According to r²SCAN+D3(BJ), CdZn3Te4 (P-4m2) has a mean electronic relative permittivity of 7.797 and a long-wavelength refractive index (mean over directions) of 2.792.

At the r²SCAN+D3(BJ) level, SrCaW2O8 (I-4) shows a mean electronic relative permittivity of 3.501, a long-wavelength refractive index (mean over directions) of 1.871 and a birefringence (extraordinary less ordinary index) of 0.011.

According to DFT (PBEsol), Na2HfBr2I4 (C2/m) has a mean electronic relative permittivity of 4.129 and a long-wavelength refractive index (mean over directions) of 2.032.

According to HLE16, Ba2AgP (R-3m) has a mean electronic relative permittivity of 7.395 and a long-wavelength refractive index (mean over directions) of 2.719.